Calculated properties

Q: What does VASP (PBEsol with hybrid band edges) give for niobium-doped WS2 with a dopant concentration of 10^20.4 cm⁻³, annealed at 425 °C after growth at 600 °C, an anion share of 0.3 and a hydrogen partial pressure of 10^−3.5 bar (remark: hydrogen from H2 or its compound with the anion, whichever gives it the lower chemical potential; an upper limit)?
A: The log₁₀ of the charge carried by compensating defects in e per cm³ is 12.